{"formula": "substrate-free ZrO2 film 4 cation layers thick, cut parallel to the (110) plane of the tetragonal P42/nmc crystal", "case": "indexing cell: 3.6 × 3.6 × 5.2 Å, in-plane lattice: relaxed, reference area: as cut, surfaces: bare, symmetry: fixed", "xc": "r2SCAN+rVV10", "remark": "not checked against measurements; keeps its phase only while its symmetry is held", "CN_eff (cation layer 1 from the surface, two-face average)": 5.1, "CN_eff (cation layer 2 from the surface, two-face average)": 6.6}
{"formula": "free-standing Hf0.5Zr0.5O2 slab (parent phase: monoclinic P21/c, orientation: (100), cation layers: 6)", "case": "alternating Hf and Zr planes, 1 × (2 N substituted for 3 O) per 27 Å² cell on each surface", "xc": "r2SCAN+rVV10", "remark": "not checked against measurements", "CN_eff (cation layer 1 from the surface, two-face average)": 4.6, "CN_eff (cation layer 2 from the surface, two-face average)": 6.6, "CN_eff (cation layer 3 from the surface, two-face average)": 6.8}
{"formula": "free-standing (100) slab of polar orthorhombic (Pca21) HfO2 with 6 cation layers", "case": "polar axis along c, 2 O replaced by NH on each surface per 25 Å² cell", "xc": "r2SCAN+rVV10", "remark": "not checked against measurements", "CN_eff (cation layer 1 from the surface, two-face average)": 5.0, "CN_eff (cation layer 2 from the surface, two-face average)": 6.6, "CN_eff (cation layer 3 from the surface, two-face average)": 6.7}
{"formula": "free-standing (01-11) film of 6 cation layers cut from hexagonal (P-3m1) La2O3", "case": "indexed on a 3.9 × 3.9 × 6.1 Å cell, 2×1 cell, with 3 × (O replaced by NH) on each face per 55 Å² cell", "xc": "r2SCAN+rVV10", "remark": "not checked against measurements", "CN_eff (cation layer 1 from the surface, two-face average)": 5.2, "CN_eff (cation layer 2 from the surface, two-face average)": 6.0, "CN_eff (cation layer 3 from the surface, two-face average)": 5.9}
{"formula": "a free-standing (100) film of 8 cation layers cut from rock salt (Fm-3m) MgO", "case": "2×2 cell, with 1 × (O replaced by 2 F) on each face per 35 Å² cell", "xc": "r2SCAN+rVV10", "remark": "not checked against measurements", "CN_eff (cation layer 1 from the surface, two-face average)": 5.2, "CN_eff (cation layer 2 from the surface, two-face average)": 5.9, "CN_eff (cation layer 3 from the surface, two-face average)": 6.0, "CN_eff (cation layer 4 from the surface, two-face average)": 6.0}
{"formula": "10-cation-layer free-standing (11-20) slab of hexagonal wurtzite AlN (P63mc)", "case": "27 Å² surface cell, 3 HF added to each of the top and bottom faces", "xc": "r2SCAN+rVV10", "remark": "not checked against measurements", "CN_eff (cation layer 1 from the surface, two-face average)": 3.8, "CN_eff (cation layer 2 from the surface, two-face average)": 4.0, "CN_eff (cation layer 3 from the surface, two-face average)": 4.0, "CN_eff (cation layer 4 from the surface, two-face average)": 4.0, "CN_eff (cation layer 5 from the surface, two-face average)": 4.0}
{"formula": "freestanding (111) film of orthorhombic TiO2 (brookite, space group Pbca) with a thickness of 4 cation layers", "case": "indices in the a, b, c = 9.2, 5.4, 5.1 Å setting, adsorbate-free", "xc": "r2SCAN+rVV10", "remark": "not checked against measurements", "CN_eff (cation layer 1 from the surface, two-face average)": 4.9, "CN_eff (cation layer 2 from the surface, two-face average)": 5.6}
{"formula": "free-standing rock-salt (Fm-3m) ZnO(110) slab with 10 cation layers", "case": "clean surface", "xc": "r2SCAN+rVV10", "remark": "not checked against measurements", "CN_eff (cation layer 1 from the surface, two-face average)": 3.9, "CN_eff (cation layer 2 from the surface, two-face average)": 5.8, "CN_eff (cation layer 3 from the surface, two-face average)": 6.0, "CN_eff (cation layer 4 from the surface, two-face average)": 6.0, "CN_eff (cation layer 5 from the surface, two-face average)": 6.0}